First-principles data

| Crystal | Symmetry | Theory | Result |
|---|---|---|---|
| K2PtH4 | P4_2/mnm | r²SCAN | rigidity modulus 8.8 GPa; elastic modulus (E) 22.7 GPa; ν 0.29; calculated density 3.64 g cm⁻³; modulus of hydrostatic compression 17.8 GPa; universal anisotropy index A^U 0.03 |
| SnP4O11 | Cmce | r²SCAN | electron effective mass 0.83 mₑ |